{"compound": "orthorhombic AlIrZr", "space_group": "#62", "method": "r²SCAN", "partial DOS of Zr 4d states at EF per eV and Zr atom": 0.75, "partial DOS of Ir 5d states at EF per eV and Ir atom": 0.30, "partial DOS of Al 3p states at EF per eV and Al atom": 0.32}
{"compound": "orthorhombic In2AgMg2", "space_group": "#38", "method": "r²SCAN", "position of the reflectivity dip [nm]": 690, "reflectivity at the bottom of the spectral dip [%]": 77}
{"compound": "BaMnGe2Cl8", "space_group": "P-1", "method": "r2SCAN+U+rVV10", "mean Bader atomic volume of barium [Å^3]": 27.7, "mean Bader atomic volume of manganese [Å^3]": 11.4, "mean Bader atomic volume of germanium [Å^3]": 19.7, "mean Bader atomic volume of chlorine [Å^3]": 30.0}
{"compound": "monoclinic Zn2MgTeO6", "space_group": "#15", "method": "r²SCAN", "splitting of the top two valence bands [eV]": 0.00}
{"compound": "SrYAl6", "space_group": "Pmm2", "method": "r²SCAN", "ρλ figure of merit along the worst transport axis [×10⁻¹⁶ Ω m²]": 27.1}
{"compound": "tetragonal Al2CuPt9", "space_group": "#123", "method": "r²SCAN", "position of the reflectivity dip [nm]": 700, "reflectivity at the bottom of the spectral dip [%]": 58}
{"compound": "rhombohedral MnNiBi2O6", "space_group": "#146", "method": "r2SCAN+U", "electron DOS effective mass [m_0]": 0.88, "Nc at 300 K [cm^-3]": 2.1e+19, "gap to the next-higher conduction band in the same spin channel [eV]": 1.32, "ΔE from CBM to opposite-spin CBM [eV]": 1.41, "hole mass [m_0]": 2.9, "hole DOS effective mass [m_0]": 4.9}
{"compound": "hexagonal Ga3PtY3Si2", "space_group": "#189", "method": "r²SCAN", "mean imaginary dielectric constant ε₂ due to interband transitions at wavelengths of 800 to 2500 nm": 18}
{"compound": "triclinic C14H14CdO8", "space_group": "#2", "method": "HSE06", "calculated smallest valence-to-conduction band separation at the same k-point [eV]": 3.92, "calculated E_gap with SO coupling [eV]": 3.88}
{"compound": "monoclinic Ru3Co3Y2B4", "space_group": "#10", "method": "r²SCAN", "local magnetic moment on Y [μ_B]": -0.03}
{"compound": "hexagonal AlGaZn2Zr2", "space_group": "#187", "method": "r²SCAN", "partial DOS of Zr 4d states at EF per eV and Zr atom": 0.79, "partial DOS of Zn 3d states at EF per eV and Zn atom": 0.016, "partial DOS of Ga 4s states at EF per eV and Ga atom": 0.006, "partial DOS of Ga 4p states at EF per eV and Ga atom": 0.11, "partial DOS of Al 3p states at EF per eV and Al atom": 0.14}
{"compound": "tetragonal Ga4NiSc5", "space_group": "#123", "method": "r²SCAN", "plasma frequency ωp [eV]": 3.38, "r.m.s. Fermi speed [×10⁵ m/s]": 4.24, "ρ0λ product [×10⁻¹⁶ Ω m²]": 20.6, "min. plasma freq. [eV]": 2.94, "plasma frequency along the direction where it is highest [eV]": 3.58, "ρ × λ (best axis) [×10⁻¹⁶ Ω m²]": 18.6}
{"compound": "C8H5FeNO2", "space_group": "P212121", "method": "r2SCAN+rVV10", "volume [A^3/atom]": 11}
{"compound": "cubic AlIrFeNb", "space_group": "#216", "method": "r²SCAN", "D(EF) [per eV per atom]": 0.30}
{"compound": "monoclinic Bi2Pd8As", "space_group": "#12", "method": "r²SCAN", "shortest Pd–As bond length [Å]": 2.43, "shortest Pd–Bi bond length [Å]": 2.70}
{"compound": "monoclinic UK2GeS4", "space_group": "#10", "method": "r2SCAN+rVV10", "ΔE to next VB (same spin) [eV]": 0.39}
{"compound": "Cs2Ac2HfS6", "space_group": "C2/m", "method": "r2SCAN+rVV10", "energy above the convex hull [meV/atom]": 80, "cohesive energy Ec [eV/atom]": 5.18, "density [g/cm^3]": 4.88, "spin-orbit-corrected formation energy per atom [eV/atom]": -2.053}
{"compound": "monoclinic AlGaSe3", "space_group": "#9", "method": "r2SCAN+rVV10", "4s-projected electron count per Ga site in the occupied bands": 1.0, "barycentre of the filled part of the Ga 4s band referenced to the valence band edge Ev [eV]": -7.22, "4p-projected electron count per Ga site in the occupied bands": 1.7, "3p-projected electron count per Al site in the occupied bands": 1.7, "4p-projected electron count per Se site in the occupied bands": 4.5, "barycentre of the filled part of the Se 4p band referenced to the valence band edge Ev [eV]": -2.62}
{"compound": "monoclinic Au2NiTlO6", "space_group": "#15", "method": "r2SCAN+U", "net magnetic moment μ [μB/atom]": 0.1}
{"compound": "CsIn5Br6", "space_group": "C2/m", "method": "r2SCAN+rVV10", "electron effective mass m* [m_0]": 0.43}
{"compound": "orthorhombic Bi3In", "space_group": "#21", "method": "r2SCAN+rVV10", "mean Bader atomic volume of indium [Å^3]": 26.6, "mean Bader atomic volume of bismuth [Å^3]": 32.7}
{"compound": "C17H14Cu2I2NP", "space_group": "P-1", "method": "r2SCAN+rVV10 shifted to the HSE06 gap", "direct optical absorption onset E_onset at 1 μm⁻¹ [eV]": 2.85, "calculated optical absorption onset relative to Eg [eV]": 0.09, "direct optical absorption onset E_onset at 10 μm⁻¹ [eV]": 3.66, "absorption coefficient at 589 nm from direct transitions [per μm]": 0.00, "ideal solar conversion efficiency of a 0.5 micron thick PV cell without phonon-assisted absorption [%]": 5.7}
{"compound": "tetragonal CoScAs2", "space_group": "#129", "method": "r²SCAN", "mean Bader atomic volume of scandium [Å^3]": 10.9, "mean Bader atomic volume of cobalt [Å^3]": 12.0, "mean Bader atomic volume of arsenic [Å^3]": 21.1}
{"compound": "monoclinic NaGeAs3", "space_group": "#11", "method": "HSE06", "calculated smallest valence-to-conduction band separation at the same k-point [eV]": 0.93, "calculated E_gap with SO coupling [eV]": 0.78}
{"compound": "triclinic C22H22N4", "space_group": "#2", "method": "HSE06", "calculated smallest valence-to-conduction band separation at the same k-point [eV]": 4.30, "calculated E_gap with SO coupling [eV]": 4.27}
{"compound": "orthorhombic Zn5Ag6Mg", "space_group": "#71", "method": "r²SCAN", "volume [A^3/atom]": 16}
{"compound": "cubic In2Ba6OF", "space_group": "#225", "method": "r2SCAN+rVV10", "⟨q_Bader⟩(Ba) [e]": 1.08, "⟨q_Bader⟩(In) [e]": -2.04, "⟨q_Bader⟩(O) [e]": -1.48, "⟨q_Bader⟩(F) [e]": -0.90}
{"compound": "tetragonal Ga5IrSr", "space_group": "#123", "method": "r²SCAN", "volume-normalised absorption cross-section of a small spherical particle in water over 400–700 nm [μm²/μm³]": 17, "volume-normalised absorption cross-section of a small spherical particle in water over 700–1350 nm [μm²/μm³]": 4.0}
{"compound": "trigonal Ga2Pd2ScBa", "space_group": "#164", "method": "r²SCAN", "Ga-site Vzz [×10²¹ V/m²]": 9.80, "EFG asymmetry (Ga)": 0.00, "Ga quadrupolar coupling magnitude [MHz]": 40.5, "maximum gallium nuclear quadrupole resonance (NQR) frequency [MHz]": 20.3}
{"compound": "Mo2Ga2Al7", "space_group": "C2/m", "method": "r²SCAN", "Ga quadrupolar coupling magnitude [MHz]": 37.9, "maximum gallium nuclear quadrupole resonance (NQR) frequency [MHz]": 19.0}
{"compound": "orthorhombic Pt3Fe", "space_group": "#65", "method": "r²SCAN", "perceptual lightness L*": 86, "CIELAB a*": 0.00, "CIE b*": 3, "CIE 1976 a,b chroma": 3}
{"compound": "monoclinic SnCu2Pt8", "space_group": "#12", "method": "r²SCAN", "mean Bader atomic volume of platinum [Å^3]": 16.5, "mean Bader atomic volume of copper [Å^3]": 10.3, "mean Bader atomic volume of tin [Å^3]": 13.1}